Computed values

CCSD(T) embedded in RPA+ gives B<sub>i</sub> diffusion in Si<sub>2</sub>N<sub>2</sub>O (orthorhombic, charge state -1) (remark: this method missed its lab check) a migration barrier (within the (0 0 1) plane) of 3.34 eV.
DFT-r2SCAN predicts that In<sub>i</sub> diffusion in CaF<sub>2</sub> (Fm-3m, cubic) (fluorite-type, charge state +3) (remark: r2SCAN's barrier changed by -0.52 eV from the smaller supercell to the larger, so it may not be converged in the cell's size; In r2SCAN a form with the displaced host atom further from the guest, or the host further rearranged, lies up to 0.4 eV below the lowest compact form; The lowest form's or the saddle's largest moves, in the smaller cell and then in HSE06, add up to over 0.8 Å, so HSE06's value is less sure) has a migration barrier (in all three dimensions) of 2.23 eV.
HSE06 on a learned potential's paths gives O vacancy migration in Ba<sub>2</sub>ZnO<sub>3</sub> (C2/c, monoclinic) (ion charge: -2, path: the easiest) a migration barrier of 0.55 eV.
RPA+ on HSE06's orbitals predicts that diffusion of the Ga<sub>Si</sub>-Va<sub>Si</sub> complex in Si (diamond-cubic, charge state -1, unpaired electrons: 2) (remark: HSE06's gap at that k-point is only 0.30 eV in one structure, and the RPA is unsure at small gaps; The program warned of gap_may_close and lost_moment; this method missed its lab check) has a migration barrier (in all three dimensions) of 1.24 eV.
DFT-r2SCAN gives Mg<sub>i</sub> diffusion in BAs (F-43m, cubic) (zinc-blende, charge state +2) a migration barrier (in all three dimensions) of 2.10 eV.
CCSD(T) embedded in RPA+ predicts that H<sub>i</sub> diffusion in HfO<sub>2</sub> (polar orthorhombic, charge state +1) (remark: this method missed its lab check) has a migration barrier (along [0 0 1]) of 0.92 eV.
DFT-r2SCAN gives N<sub>i</sub> diffusion in Al<sub>2</sub>O<sub>3</sub> (θ-phase, charge state -1) (remark: this method missed its lab check) a migration barrier (along [0 1 0]) of 0.91 eV.
r2SCAN+U on a learned potential's paths predicts that Ba migration by the interstitial mechanism in 2H-BaNiO3 (P63/mmc) (charge: 2, path: the easiest) has a migration barrier of 1.27 eV.
r2SCAN+rVV10 on a learned potential's paths gives Se<sub>i</sub> diffusion in ordered CdTe<sub>0.25</sub>Se<sub>0.75</sub> (P-43m, cubic) (path: the easiest) a migration barrier of 0.46 eV.
RPA+ on r2SCAN's orbitals gives W<sub>i</sub> diffusion in SiC (3C, charge state +1, unpaired electrons: 1) (remark: r2SCAN's own value at that k-point differs by 0.40 eV from that with the cell's usual sampling, so the defect's levels disperse or its state differs; this method missed its lab check) a migration barrier (in all three dimensions) of 1.57 eV.
DFT-HSE06 predicts that Co<sub>i</sub> diffusion in TiO<sub>2</sub> (I4<sub>1</sub>/amd, tetragonal) (anatase, charge state +3, unpaired electrons: 2) has a migration barrier (in all three dimensions) of 1.01 eV.
HSE06 on a learned potential's paths predicts that Al<sub>i</sub> diffusion in CuAu-ordered Ga<sub>0.5</sub>Al<sub>0.5</sub>As (ion charge: 3, path: the easiest) has a migration barrier of 1.02 eV.
DFT-HSE06 gives As<sub>i</sub> diffusion in ZnTe (zinc-blende, charge state +1) (remark: this method missed its lab check) a migration barrier (in all three dimensions) of 0.77 eV.
CCSD(T) embedded in RPA+ predicts that Mn migration by the interstitial mechanism in BN (zinc-blende, charge 0, unpaired electrons: 1) (remark: If the spin changes on the way, to 3 unpaired electrons, the barrier in r2SCAN could be as low as 1.60 eV; If the spin changes on the way, to 3 unpaired electrons, the barrier in HSE06 could be as low as 1.38 eV; this method missed its lab check) has a migration barrier (in all three dimensions) of 2.23 eV.
HSE06 on a learned potential's paths gives O vacancy migration in Sr<sub>2</sub>Sb<sub>2</sub>O<sub>7</sub> weberite (ion charge: -2, path: the easiest) a migration barrier of 0.64 eV.
DFT-r2SCAN predicts that interstitial vanadium diffusion in SrTiO<sub>3</sub> (I4/mcm, tetragonal) (tetragonal, charge state +5) has a migration barrier (in all three dimensions) of 2.21 eV.
DFT-r2SCAN gives As<sub>i</sub> diffusion in GaN (P6<sub>3</sub>mc, hexagonal) (wurtzite, charge state +3) a migration barrier (within the (0 0 1) plane) of 0.97 eV and a upper bound on the migration barrier (in all three dimensions) of 1.45 eV.
DFT-r2SCAN gives Al vacancy migration in AlN (wurtzite, charge state -3) (remark: not checked against measurements) a migration barrier (one hop, over the second shortest distance, 3.11 Å) of 2.17 eV.
DFT-r2SCAN predicts that interstitial vanadium diffusion in GeO<sub>2</sub> (P4<sub>2</sub>/mnm, tetragonal) (rutile, charge state +3, unpaired electrons: 2) has a migration barrier (along [0 0 1]) of 0.73 eV and a upper bound on the migration barrier (in all three dimensions) of 0.92 eV.
DFT-r2SCAN predicts that diffusion of the Zn<sub>Ru</sub>-Va<sub>Ru</sub> complex in Ru (P6<sub>3</sub>/mmc, hexagonal) (hcp) has a migration barrier (in all three dimensions) of 2.14 eV, a top of the highest hop in which the guest moves of 0.92 eV, an activation energy of diffusion of 4.72 eV, a vacancy formation energy of 2.89 eV and a solute-vacancy binding energy (positive if they attract) of 0.31 eV.
DFT-r2SCAN predicts that Ag<sub>i</sub> diffusion in ordered Si<sub>0.5</sub>Ge<sub>0.5</sub> (ordered zinc-blende, charge state +1) has a migration barrier (in all three dimensions) of 0.40 eV.
r2SCAN on a learned potential's paths predicts that Si<sub>i</sub> diffusion in ordered TiGe<sub>0.25</sub>Si<sub>1.75</sub> (I2<sub>1</sub>2<sub>1</sub>2<sub>1</sub>, orthorhombic) (path: the easiest) has a migration barrier of 0.37 eV.
RPA+ on r2SCAN's orbitals predicts that Na<sub>i</sub> diffusion in SnO (tetragonal, charge state +1) (remark: this method missed its lab check) has a migration barrier (within the (0 0 1) plane) of 0.55 eV.
r2SCAN+rVV10 on a learned potential's paths predicts that Li migration by the interstitial mechanism in RbLiThS3 (Cmcm) (charge: 1, path: the easiest) has a migration barrier of 0.31 eV.